Computed values

Compound	Space group	Functional	Result
AgSe	C2/m, no. 12	r2SCAN	nearest-neighbour Ag–Se distance 2.57 angstrom
LaNiRhSnP	P4/nmm, no. 129	r2SCAN	3p-projected electron count per P site in the occupied bands 3.8; centroid of the occupied P 3p PDOS (EF = 0) -4.15 eV
SrTi4O8	P-1, no. 2	HSE06	theoretical E_gap 1.59 eV
HfTiSnC	P-3m1	r2SCAN	C11 249 GPa; C12 52.6 GPa; C13 108 GPa; C33 248 GPa; C44 100 GPa; C14 -5.9 GPa
Sc2Co3Si	P6_3/mmc, no. 194	r2SCAN	magnetization M 0.00 μB per atom
C6H6AgN3O5	P-1	r2SCAN+rVV10	CBM effective mass 3.60 m_e
RaBi2O4	C2/m, no. 12	HSE06	theoretical E_gap 3.69 eV
Ta10Nb3	P-1	r2SCAN	average Ta Bader charge -0.03 e; average Nb Bader charge 0.09 e